DFT results

According to r2SCAN on r2SCAN+rVV10 geometries, a vacuum-separated HfO₂ (001) slab containing 6 cation layers and constructed from the monoclinic structure (space group P21/c) (2×1 cell, bare faces, 2 dysprosium in place of hafnium and 1 oxygen vacancy per 53 Å² cell, dopants in the first cation layer from the surface) (remark: not checked against measurements) has a solution energy per Dy from bixbyite-type (C-type) Dy₂O₃, precipitating monoclinic HfO₂ of -0.192 eV per Dy and a vacuum-level step change ΔΔE_vac (doped minus undoped, dopant side minus opposite side) of -0.65 eV.

According to PBEsol on r2SCAN+rVV10 geometries, an isolated TiO₂(101) slab of 6 cation layers cleaved from bulk anatase (I41/amd) (2×1 cell, bare faces, 2 dysprosium in place of titanium and 1 oxygen vacancy per 39 Å² cell, dopants in the first cation layer from the surface) (remark: not checked against measurements) has a solution energy (taking up bixbyite Dy2O3 and giving off rutile TiO2) of 0.744 eV per Dy and a vacuum-level step change ΔΔE_vac (doped minus undoped, dopant side minus opposite side) of -1.19 eV.